Task: estimate the r²SCAN molecular dynamics result for a recoiling Ge atom in SiGe (F-43m) (bonded to 4 Si, 144-atom cell at 0 K) (remark: not checked against measurements).
Answer: mean threshold displacement energy (for any lasting damage, over 6 random directions) 19.3 eV, lowest threshold displacement energy (for any lasting damage, of 10 directions tried) 11.4 eV, mean threshold displacement energy (for a Frenkel pair, not necessarily of the struck atom, over 6 random directions) 24.8 eV and lowest threshold displacement energy (for a Frenkel pair, not necessarily of the struck atom, of 10 directions tried) 11.4 eV